DFT results

ordered In$_{0.5}$Al$_{0.5}$As$_{0.5}$Sb$_{0.5}$ [P3m1, No. 156], neutral antimony-on-indium antisite ($\mathrm{Sb_{In}}$), supercell size: 36 atoms
functional: DFT (PBE)
calculated width of the largest electronic gap close to E$_{F}$: 0.325 eV
calculated energy of the lowest unoccupied state relative to the highest occupied state: 0.325 eV

ordered Mg$_{0.5}$Zn$_{0.5}$O [Ima2, No. 46], neutral vacant oxygen site ($\mathrm{Va_{O}}$) (next to 1 Mg and 3 Zn), supercell size: 32 atoms
functional: DFT-LDA
calculated width of the largest electronic gap close to E$_{F}$: 1.339 eV
calculated energy of the lowest unoccupied state relative to the highest occupied state: 1.339 eV
measured: Mg0.5Zn0.5O (alloy): band gap 4.5 eV (film, metastable solid solution)

GeSi5N8 [I-4], neutral N vacancy (next to 1 Ge and 2 Si), 28-atom cell
functional: HSE06@PBE
calculated width of the largest electronic gap close to E$_{F}$: 1.711 eV
calculated energy of the lowest unoccupied state relative to the highest occupied state: 1.020 eV
M$_{tot}$ per cell: 1 Bohr magnetons
largest single-site spin moment (m$_{max}$): 0.168 Bohr magnetons

ordered Hf$_{0.75}$Zr$_{0.25}$O$_{2}$ [Pmm2, No. 25]
functional: HSE06@PBE
calculated width of the largest electronic gap close to E$_{F}$: 6.377 eV
calculated energy of the lowest unoccupied state relative to the highest occupied state: 6.377 eV

ordered Ga$_{0.5}$Al$_{0.5}$N [P3m1, No. 156], scandium replacing aluminum ($\mathrm{Sc_{Al}}$) (site 1 of 3), 1 in every 12 substituted
functional: DFT (PBEsol)
calculated width of the largest electronic gap close to E$_{F}$: 2.549 eV
calculated energy of the lowest unoccupied state relative to the highest occupied state: 2.549 eV

boron nitride, free-standing 2D crystal
functional: DFT (r2SCAN)
calculated width of the largest electronic gap close to E$_{F}$: 5.231 eV
calculated energy of the lowest unoccupied state relative to the highest occupied state: 5.231 eV

3C-aluminum nitride
functional: hybrid DFT (HSE06)
calculated width of the largest electronic gap close to E$_{F}$: 4.529 eV
calculated energy of the lowest unoccupied state relative to the highest occupied state: 4.529 eV
measured: band gap 5.34 eV (zinc blende, indirect)

Sb$_{2}$Se$_{2}$Te, silicon replacing antimony ($\mathrm{Si_{Sb}}$) (next to 6 Se) in a sheet, doped with 7.14% silicon, biaxially strained in-plane by -1.6%
functional: hybrid DFT (HSE06)
remark: doubtful: differences from other cells or methods may come from unequal k-meshes, smearings or other settings
calculated width of the largest electronic gap close to E$_{F}$: 0.379 eV
calculated energy of the lowest unoccupied state relative to the highest occupied state: 0.379 eV
M$_{tot}$ per cell: 1 Bohr magnetons
largest single-site spin moment (m$_{max}$): 0.168 Bohr magnetons

ordered InAl$_{0.5}$Ga$_{0.5}$S$_{3}$ [R3, No. 146]
functional: DFT (PBE)
calculated width of the largest electronic gap close to E$_{F}$: 0.982 eV
calculated energy of the lowest unoccupied state relative to the highest occupied state: 0.982 eV

Sn3SiO8 [Cmmm], Cl substituting for O (next to 1 Si and 2 Sn), 1 in 16
functional: DFT-LDA
calculated width of the largest electronic gap close to E$_{F}$: 0.438 eV
calculated energy of the lowest unoccupied state relative to the highest occupied state: 0.000 eV

tantalum niobium oxide TaNbO$_{5}$ [Pmm2, No. 25], molybdenum replacing tantalum ($\mathrm{Mo_{Ta}}$) (7-fold site), 1 in every 4 substituted
functional: DFT (PBE)
remark: doubtful
calculated width of the largest electronic gap close to E$_{F}$: 1.090 eV

Al2SeS [P-6m2], under -2.25% of biaxial strain in the (0001) plane
functional: PBE+D3(BJ)
calculated width of the largest electronic gap close to E$_{F}$: 1.359 eV
calculated energy of the lowest unoccupied state relative to the highest occupied state: 1.359 eV

yttrium scandium indium nitride Y$_{2}$Sc$_{2}$InN$_{5}$ [R3m, No. 160], neutral scandium-on-yttrium antisite ($\mathrm{Sc_{Y}}$) (site 2 of 2), supercell size: 30 atoms
functional: DFT (PBE)
calculated width of the largest electronic gap close to E$_{F}$: 0.606 eV
calculated energy of the lowest unoccupied state relative to the highest occupied state: 0.606 eV

barium lead zirconium oxide BaPbZr$_{2}$O$_{6}$ [Amm2, No. 38], neutral vacant oxygen site ($\mathrm{Va_{O}}$) (6-fold site), supercell size: 30 atoms
functional: HSE06@PBE
calculated width of the largest electronic gap close to E$_{F}$: 3.702 eV

bismuth monotelluride [P$\bar{3}$m1, No. 164]
functional: DFT-LDA
calculated width of the largest electronic gap close to E$_{F}$: 0.201 eV
calculated energy of the lowest unoccupied state relative to the highest occupied state: 0.201 eV

SrTiGeO5 [P21/c], neutral O vacancy (site 4 of 5), 32-atom cell
functional: HSE06+D3(BJ)-ATM
calculated width of the largest electronic gap close to E$_{F}$: 3.696 eV
calculated energy of the lowest unoccupied state relative to the highest occupied state: 0.438 eV
M$_{tot}$ per cell: 2 Bohr magnetons
largest single-site spin moment (m$_{max}$): 0.603 Bohr magnetons